Calculated properties

Task: estimate the HSE result for Hf-site Co in HfSiO4 (I41/amd) (charge -1, spin 2, about C2v symmetry, nucleus: Co with 6 O at 2.03 to 2.12 Å, part of the defect and with the most spin).
Answer: ∫(ρ↑ − ρ↓) dV over the atom's Voronoi cell 3.272 electrons, spin-up minus spin-down s occupation in the atom's PAW sphere 0.003 electrons, l = 1 component of the spin population in the atom's PAW sphere 0.005 electrons and d-orbital spin population in the atom's PAW sphere 3.232 electrons

Q: What does HSE06 on r²SCAN geometries give for a Zn atom (bonded to 4 O; 2.46 Å from the defect) at an O vacancy holding two H (charge +2; as one H on metal and a hydroxyl; the missing O was bonded to 2 Ga and 2 Zn; nearest metals Ga at 1.7 Å, Ga at 2.3 Å, Zn at 2.4 Å, Zn at 2.5 Å and Ga at 3.5 Å) in amorphous gallium-zinc oxide (2:1 Ga:Zn) (remark: such values missed their lab check; a learned potential made the glass)?
A: The ⁶⁷Zn quadrupole coupling C_Q (eQV_zz/h) is 48.4 MHz.

Q: What does DD-r²SCAN give for Zn-site Ag in cubic ZnSe (spin state with total moment 1 μB for defect charge 0 and 0 μB for defect charge -1) (remark: such barriers missed their lab check, and real ones can be far lower)?
A: The Marcus hole-capture barrier, q = -1 is 0.21 eV.

Q: What does PBEsol on HSE06 geometries give for Al-site Hf neighboring N-site S in wurtzite AlN (P63mc) (charge +1, spin 1/2, about Cs symmetry, nucleus: N with 4 Al at 1.96 to 1.98 Å and 1 Hf at 2.40 Å, 2.4 Å from the atom with the most spin)?
A: The isotropic hyperfine parameter A_iso of ¹⁴N is -1.01 MHz, the dipolar hyperfine coupling T of ¹⁴N (A∥ = A_iso + 2T) is 0.99 MHz, the ¹⁴N quadrupole coupling constant e²qQ/h is 0.46 MHz and the ∫(ρ↑ − ρ↓) dV over the atom's Voronoi cell is 0.032 electrons.

Q: What does r²SCAN give for interstitial Mo in amorphous La2Si2O7 (charge q = +3, E_F − E_VBM = E_g/2, mean of the per-cell minimum-energy sites) (remark: not checked against measurements; a learned potential made the glass)?
A: The solution energy relative to bulk Mo is 0.60 eV and the solution energy relative to a free Mo atom is -5.01 eV.

Q: What does r²SCAN+rVV10 give for 4H-SiC(000-1) with one H on each top C atom, after adsorbing 1.0 HF per nm² (0.98 nm² surface cell) (remark: a rebuilt layer, which a real surface needn't reach; from a provisional projection; on the hexagonally stacked one of this polytype's two terraces)?
A: The initial-state average ICOHP of the back bonds to Si left unbroken, for surface C that gains 1 added H neighbors is -7.20 eV and the avg. ICOHP (C–Si back bonds, intact), after modification, surface C bound to 1 added H is -7.36 eV.

Task: estimate the r²SCAN result for a Zn atom (with a share of the trapped electrons; neighbours O at 2.01, 2.16 and 2.20 Å; nearest metal Zn at 2.39 Å; 2.74 Å from the defect) at interstitial H (charge -1; as a hydroxyl; nearest metals Zn at 2.3 Å, Zn at 2.5 Å, Ga at 2.6 Å, Ga at 2.6 Å and Zn at 2.7 Å) in amorphous In-Ga-Zn oxide (In:Ga:Zn = 1:3:6) (remark: such values missed their lab check; a learned potential made the glass; it may ionize in a larger cell; metals trap two of the electrons, and in HSE06 such forms are almost never as stable as charge +1).
Answer: ⁶⁷Zn quadrupole coupling C_Q (eQV_zz/h) 25.0 MHz and asymmetry parameter η of the electric field gradient tensor 0.76

Q: What does r²SCAN+rVV10//rev-vdW-DF2 give for the reaction MoOCl4(g) + Si2Cl6(g) + 6 H2(g) → MoSi2(s) + 10 HCl(g) + H2O(g) (remark: this method missed its lab check, putting depositions too far uphill)?
A: The reaction energy (electronic) is 3.76 eV, the free energy change of the reaction at 200 °C, 1 bar of each gas is 1.71 eV, the free energy change of the reaction at 300 °C, 1 bar of each gas is 1.25 eV and the free energy change of the reaction at 400 °C, 1 bar of each gas is 0.80 eV.

Task: estimate the PBEsol ΔSCF on r²SCAN+rVV10 geometries result for an O atom (in C5H15N2O3Sn; bonded to C and O) of the adsorbed product of the step O-SnMe(NMe2)2* + O3 → O-Sn(NMe2)2(OOOMe)* (earlier: SnMe(NMe2)3 binds at O-H and loses NMe2 as HNMe2) on low-cristobalite SiO2 (101) facet terminated by single silanols at 4.9/nm² (adsorbed at an areal density of 0.61/nm²) (remark: its lab check passed, but had no case like this; the product may have lower forms).
Answer: binding energy E_b of the oxygen 1s level with respect to the vacuum level of the surface without adsorbates (calibrated to one measured line) 539.72 eV and E_B(O 1s) − E_B(substrate O 1s) 1.77 eV

Task: estimate the r²SCAN+rVV10 result for the reaction W-O + H2 → W-H + H-O of one molecule with one W-O bond in amorphous WO3 (at one 1.7 Å bond picked for a low product, with the attacked W bonded to 4 O, and the leaving O to 1 W, in the product) (remark: a learned potential made the glass; other bonds change too; its cells are open ones, with large voids; reducing the cations instead may be far more favourable; the attacked bond doesn't fully break).
Answer: Bader charge on W at the site of attack 2.76 e, net Bader charge on the departing O -1.11 e, net Bader charge on the reacting molecule's attacking H -0.26 e and QTAIM charge of the transferred H atom 0.70 e

Q: What does CCSD(T)//ωB97X-D3(BJ) give for the gas-phase dissociation MoF2Cl4 → MoF2Cl3 + Cl (remark: not checked against measurements; some of this molecule's thresholds have a large triples correction)?
A: The dissociation energy at 0 K is 1.46 eV.

Task: estimate the harmonic transition-state theory on r²SCAN+rVV10//rev-vdW-DF2 result for bond scission in TaBr5* yielding TaBr4* + Br* on Al-terminated Al3Ta(110) after adsorption of an additional 17.2 Al atoms nm⁻² (surface cell area 1.4 nm²) (remark: the same calculation in rev-vdW-DF2 missed its lab check on clean surfaces' barriers; the saddle has no imaginary mode on a rigid slab; may be too fast, as any rise to the separated fragments isn't counted).
Answer: log10(k_f/s⁻¹) at 200 °C 12.4, log10(k_f/s⁻¹) at 300 °C 12.3, log10(k_f/s⁻¹) at 400 °C 12.2 and log10 of the fraction of gas-phase collisions with the surface that lead to reaction at 300 °C 0.0